Computed values

InGaZnO₄ (IGZO) (P2/m), substitutional lithium impurity at the zinc site (Li_Zn), Ga and Zn ordered in rows, charge 0, spin 1/2, about C1 symmetry, nucleus: Ga with 4 O at 1.84 to 1.87 Å, 2.66 Å from the atom with the most spin
functional: r2SCAN on HSE06 geometries
remark: the isotropic part lacks core polarization; in a test radical the isotropic part was over 25% off the all-electron value
isotropic ⁶⁹Ga hyperfine coupling a: -31.8 MHz
axial ⁶⁹Ga hyperfine coupling b (A∥ = a + 2b): -0.38 MHz

As₂BaPd (Cmcm), r2SCAN structure, axes c < a < b
functional: LAK + Boltzmann transport with a constant mean free path
remark: the same calculation in r2SCAN missed its lab check; may not be converged; so anisotropic that a polycrystal's value can lie far from the mean
apparent carrier density from the size of the mean Hall coefficient at 295 K: 2.02 ×10²² cm⁻³
Hall mobility at 295 K per nm of mean free path: 1.30 cm²/(V s)

reaction IrCp(CO)2* + O* → IrCp(CO)* + CO2* on Ir(211)
functional: rev-vdW-DF2
remark: this method missed its lab check; a pose with a barely broken bond is lower; a lower path, on which other bonds change too, may exist; only an estimate, as no saddle converged
activation barrier from the separately adsorbed reactants: 1.95 eV

a 3-atom Ru cluster on bare TaC(100), unreacted with the surface
functional: GGA-PBEsol
remark: the same calculation in r2SCAN+rVV10 missed its lab check
energy of the heaped or upright form less the flat-lying form: 2.19 eV

ZrSiO₄ (zirconium silicate) (I4₁/amd), hydrogen interstitial defect adjacent to a hydrogen interstitial defect (Hᵢ–Hᵢ), in its lowest form at each charge
functional: HSE06
remark: the pair may not be bound; not checked against measurements
relaxation volume (charge +2, Fermi level at the valence band top): 4.0 Å³
relaxation volume (charge +2, Fermi level at the conduction band bottom): 12.8 Å³
slope of the formation energy with tensile biaxial strain in the (001) plane (charge +2, Fermi level at the valence band top): -64 meV/%
slope of the formation energy with tensile strain under uniaxial stress along [100] (charge +2, Fermi level at the valence band top, minimum over orientations): -36 meV/%
slope of the formation energy with tensile strain under uniaxial stress along [100] (charge +2, Fermi level at the valence band top, maximum over orientations): -25 meV/%

initially bare amorphous Al2O3, after adsorbing 7.2 HF per nm², 1.11 nm² cell
functional: r2SCAN+rVV10
remark: a rebuilt layer, which a real surface needn't reach; one patch of a glass that a learned potential made
highest occupied level of the slab's upper half (relative to vacuum): -7.92 eV
lowest unoccupied level of the slab's upper half (relative to vacuum): -3.25 eV

HfSiO₄ (hafnium silicate) (I4₁/amd), oxygen divacancy (V_O–V_O), charge -1, spin 1/2, about C1 symmetry, nucleus: O with 1 Si at 1.70 Å and 2 Hf at 2.08 to 2.22 Å, 4.08 Å from the atom with the most spin
functional: DD-PBE0 on HSE06 geometries
remark: this charge is never the stable one; the sign means little, as η is near 1
quadrupole coupling eQVzz/h of ¹⁷O: -2.93 MHz

gaseous ScMe3, name: trimethylscandium
functional: binary-encounter-Bethe (BEB) theory on Hartree-Fock orbitals with an ωB97M-V threshold
remark: not checked against measurements; Hartree-Fock's electronic state may differ from DFT's
peak total electron-impact ionization cross section: 13.9 Å²
electron energy at the peak of the ionization cross section: 68 eV

bare Ru(0001) versus amorphous Ta2O5 with 4.7 OH per nm², initial uptake of tricarbonyl(trimethylenemethane)ruthenium after the inhibitor aniline (100 Pa; a layer with a one-molecule gap in each cell wherever it stays), precursor at 10 Pa
functional: transition-state theory on r2SCAN+rVV10 (no better than guessing on published processes)
remark: this method missed its lab check on sticking probabilities; first steps on ideal surfaces, not a film's selectivity; one patch of a glass that a learned potential made; the limits are for a further step that takes 1 s or no time; the slab has a lower form; this approach missed its lab check on selectivity; uptake on Ru(0001) may be too high; uptake on Ta2O5 may be too low
lower limit of log10 of the uptake rate on Ru(0001) over that on Ta2O5 (150 °C): 7.5
lower limit of log10 of the uptake rate on Ru(0001) over that on Ta2O5 (250 °C): 11.3
lower limit of log10 of the uptake rate on Ru(0001) over that on Ta2O5 (350 °C): 10.4
upper limit of log10 of the uptake rate on Ru(0001) over that on Ta2O5 (150 °C): 8.7
upper limit of log10 of the uptake rate on Ru(0001) over that on Ta2O5 (250 °C): 13.5
upper limit of log10 of the uptake rate on Ru(0001) over that on Ta2O5 (350 °C): 14.2

gaseous HOBr⁻, doublet, in loosely held pieces, anion of: hypobromous acid
functional: ωB97X-D3(BJ)
harmonic wavenumber (mode 1 of 4 in ascending order): 180 cm-1
harmonic wavenumber (mode 2 of 4 in ascending order): 502 cm-1
harmonic wavenumber (mode 3 of 4 in ascending order): 509 cm-1
harmonic wavenumber (mode 4 of 4 in ascending order): 3256 cm-1

a-In–Ga–Zn–O with cation ratio In:Ga:Zn = 4:2:3, O atom (bonded to 2 In and 1 Zn; 3.24 Å from the defect) at interstitial H (charge -1; as H on metal; nearest metals Zn at 1.6 Å, Zn at 2.0 Å, Ga at 2.5 Å, In at 3.2 Å and In at 3.2 Å)
functional: LAK on r2SCAN geometries
remark: such values missed their lab check; a learned potential made the glass; usually not the lowest form at this charge
quadrupole coupling C_Q of ¹⁷O: 5.26 MHz

Σ5 (430)/(100)[001] asymmetric tilt grain boundary in bcc Nb
functional: LAK + Landauer transport
remark: the same calculation in r2SCAN missed its lab check; may depend on the cell's size
specific resistance: 0.648 fΩ m²
mean electron reflection probability (incident from the (430) grain): 54.1 %
mean electron reflection probability (incident from the (100) grain): 55.6 %
Landauer conductance per area: 0.8471 ×10¹⁵ S/m²

gaseous BCl3(NCMe)⁻, doublet, anion of: (acetonitrile)trichloroboron
functional: ωB97X-D3(BJ)
B-Cl distance (center to ligand): 1.875 Å
B-N distance: 1.504 Å
Cl-B-Cl angle: 109 degrees
smallest Cl-B-N angle: 108 degrees
largest Cl-B-N angle: 113 degrees

cation–anion codoped Pca2₁ ZrO₂ (Gd on 6.25% of cation sites, F on 3.12% of anion sites), stress-free, one quasi-random Zr30Gd2O62F2 cell
functional: LDA
remark: not checked against measurements
mean optical permittivity: 5.36

gaseous Co(O)H, name: hydridooxocobalt
functional: binary-encounter-Bethe (BEB) theory on Hartree-Fock orbitals with an ωB97M-V threshold
remark: not checked against measurements; Hartree-Fock's electronic state may differ from DFT's
electron-impact ionization rate coefficient (Maxwellian electrons, kT = 2 eV): 8.1e-17 m³/s
electron-impact ionization rate coefficient (Maxwellian electrons, kT = 3 eV): 7.6e-16 m³/s
electron-impact ionization rate coefficient (Maxwellian electrons, kT = 5 eV): 5.4e-15 m³/s
electron-impact ionization rate coefficient (Maxwellian electrons, kT = 10 eV): 2.9e-14 m³/s

bare Ru(0001) surface, (cyclopentadienyl)tris(dimethylamido)hafnium adsorbed on a full inhibitor layer of ethanol (bound by EtOH → C2H5O* + ½ H2; 5.7 per nm²), less one molecule per cell,, 1.57 nm² cell
functional: rev-vdW-DF2//r2SCAN+rVV10
remark: not checked against measurements
molecular adsorption energy (negative if bound): -0.59 eV

tetragonal (P42/nmc) HfO₂ doped with Ca on 3.12% of the cation sites, with compensating vacancies on 1.56% and uncompensated vacancies on 1.56% of the O sites, stress-free, one quasi-random Hf31CaO62 cell
functional: GGA-PBEsol
remark: the same calculation in r2SCAN+rVV10 missed its lab check; the tetragonal cell is distorted, and is tetragonal only on average
energy relative to the polar Pca21 phase: 46.4 meV per formula unit

baddeleyite-type hafnia, substitutional molybdenum impurity at the hafnium site (Mo_Hf), charge 0, spin 1, about C1 symmetry
functional: PBEsol on HSE06 geometries
net spin on all the Hf atoms: 0.07 electrons
net spin on all the Mo atoms: 1.52 electrons
net spin on all the O atoms: 0.41 electrons

parallel BN bilayer along the Ab Bc → Ab Ca sliding path, at +4% biaxial strain, sites lettered from the bottom, anions in capitals
functional: LDA
remark: not checked against measurements
lattice constant (fixed at the lone layer's with this strain): 2.589 Å
change in the electrostatic potential step (vacuum above minus below): -378.5 mV
switchable 2D polarization (half the magnitude of the change in the vertical dipole per area): 1.676 pC/m
sliding barrier: 5.71 meV per unit cell
sliding barrier per area: 0.983 meV/Å²
peak interlayer shear stress: 329 MPa

a-SiOCN containing 11 at.% H (Si₄₀O₄₀N₁₈C₁₀H₁₄ cell), one HF molecule, at one cell's bottleneck, in a ring of 7 Si, 2 N and 5 O atoms, centred 1.57 Å from the nearest atom of the undisturbed glass, closest contact H to O 1.43 Å
functional: transition-state theory on r2SCAN+rVV10
remark: not checked against measurements; the glass is a bond-switching model; for the intact gas, which may also react with the glass; uncertain by an order of magnitude or more; a real film may be far more permeable
log10 of the permeability in mol/(m s Pa) (that cell's, dilute gas, 200 °C): -24.6
log10 of the permeability in mol/(m s Pa) (that cell's, dilute gas, 400 °C): -21.9

β-silicon nitride, substitutional arsenic impurity at the nitrogen site (As_N), on the N site with 3 Si neighbours at a mean 1.73 Å, net spin 0 μB at charge +2 and 1 μB at charge +1
functional: HSE06 + one-dimensional multiphonon theory
remark: one charge is never the lowest (negative U); depends on where the coupling is taken; such values missed their lab check badly, and real capture can be far faster
direct multiphonon capture cross-section at 300 K (hole capture at charge +1): 7.1e-19 cm²
direct multiphonon capture cross-section at 150 K (hole capture at charge +1): 4.3e-20 cm²
direct multiphonon capture cross-section at 450 K (hole capture at charge +1): 2.9e-18 cm²
direct multiphonon capture coefficient at 300 K (hole capture at charge +1): 8.2e-12 cm³/s
activation energy of the capture cross-section near 300 K (hole capture at charge +1): 0.09 eV

5-layer stack of WS2 in AbA BcB AbA BcB CbC stacking, sites lettered from the bottom, anions in capitals
functional: LDA
remark: not checked against measurements
valence band maximum relative to the vacuum above: -5.309 eV
conduction band minimum relative to the vacuum above: -4.351 eV

F-43m SiGe containing 2.2×10²⁰ cm⁻³ of N_Si defects (0.926% of Si sites), ordered alloy, periodic array of neutral dopants, at the undoped r2SCAN lattice, no spin-orbit coupling
functional: TASK on r2SCAN geometries
remark: not checked against measurements; one dopant per cell can't show mixed charge states
number of free carriers per dopant in the host's bands: 0.00

TiN (titanium nitride) (Fm-3m), slip by 1/6[-1-12] on the (111) plane
functional: PBEsol on r2SCAN geometries
remark: not checked against measurements
unstable stacking fault energy (relaxed only along the normal): 1680 mJ/m²
fault energy after the whole slip (relaxed only along the normal): 1047 mJ/m²